formula & space group & case & method & remark & result \\
\hline
RhC$_{6}$N$_{6}$H$_{3}$ & P$\bar{3}$1m & - & DFT-HSE06 & - & energy of formation 0.25 eV per atom \\
Zn2SSe & R3m & - & HSE06@PBE & - & computed smallest direct gap 2.515 eV \\
As$_{2}$Ba$_{2}$Hg & Cmc2$_{1}$ & ε$_{biax}$ = -2.4% in the (001) plane & DFT-r2SCAN & - & energy relative to the unstrained cell 8.164 meV/atom; mean in-plane stress, positive in tension -1.639 GPa \\
In$_{4}$ScY$_{3}$ & Im$\bar{3}$m & - & DFT-HSE06 & doubtful: it includes the strain energy of another functional's geometry & energy of formation -0.54 eV per atom \\
AsNa$_{2}$S$_{2}$ScSe$_{2}$ & P2/m & - & optPBE-vdW & - & mean electron mass 0.28 electron masses \\
AlInSe$_{3}$ & Cmc2$_{1}$ & ε$_{biax}$ = +3% in the (010) plane & HSE06+D3 & - & longest distance from Al to its first shell of neighbours 2.451 Å; strain normal to the (010) plane -2.153 % \\
Cu2Te3 & R-3m & - & PET-OMat-S (machine-learned potential) & doubtful: it includes the strain energy of another functional's geometry & energy of formation 0.02 eV per atom \\
N$_{2}$TeZr$_{2}$ & Immm & ε$_{biax}$ = +3% in the (001) plane & DFT-PBEsol & - & onset of strong absorption (10 per μm) 2.165 eV; reflectance at 589 nm 37.63 %; refractive index at 589 nm 4.124; extinction coefficient at 589 nm 0.440; refractive index at 193 nm 2.008; extinction coefficient at 193 nm 1.773 \\
CuFe$_{2}$Ru$_{9}$ & P4/mmm & ε$_{biax}$ = +1.5% in the (001) plane & DFT-PBEsol & - & strain normal to the (001) plane -1.434 % \\
F$_{5}$MgV & C2/c & same cell size and shape as MgInF$_{5}$ & DFT-r2SCAN & - & net moment 0.29 μB per atom \\
BiIn & P4/nmm & - & DFT-r2SCAN & doubtful: it relaxed to a cell whose proportions differ from the given one's by over 8% & density of states within about 0.2 eV of the Fermi level 0.233 states/eV per atom; mean Fermi velocity 6.116 10⁵ m/s \\
InSc4N5 & I4/m & -0.75% biaxial strain in the (001) plane & DFT-r2SCAN & - & strain normal to the (001) plane 0.499 % \\
Ag$_{2}$BeF$_{4}$ & I$\bar{4}$2m & - & OFR2 & - & volume 13.5 Å³ per atom \\
CoInNiSb & Pmma & ε$_{biax}$ = +1.5% in the (100) plane & DFT-PBEsol & - & net moment 0.18 μB per atom \\
Hg$_{3}$Ir$_{4}$Si & I4/mmm & - & DFT-PBEsol & - & energy of formation 0.32 eV per atom \\
CdSe$_{3}$Sn$_{2}$ & I4/mmm & - & MACE-MPA-0 (machine-learned potential) & - & shear modulus (Hill average) 18.87 GPa; Young's modulus (Hill average) 49.67 GPa; elastic constant C11 66.95 GPa; elastic constant C12 40.15 GPa; elastic constant C13 24.09 GPa; elastic constant C33 95.24 GPa \\